one Pt atom on defect-free freestanding single-layer 1T-HfSe2 (at the top of the penetration barrier) was studied in r²SCAN+rVV10, where its energy cost of deforming the sheet equals 2.74 eV.
lone palladium atom on a free-standing one-layer 1H-MoS2 membrane with one missing S atom in the top face (at the top of the penetration barrier) was studied in r²SCAN+rVV10, where its energy cost of deforming the sheet equals 5.85 eV.
Within r²SCAN+rVV10, lone bismuth atom on a free-standing one-layer 1H-WS2 membrane with one missing S atom in the top face (at the top of the penetration barrier) is found to have an energy cost of deforming the sheet of 8.70 eV.
Within r²SCAN+rVV10, one Co atom on defect-free freestanding single-layer 1T-ZrS2 (at the top of the penetration barrier) is found to have an energy cost of deforming the sheet of 1.79 eV.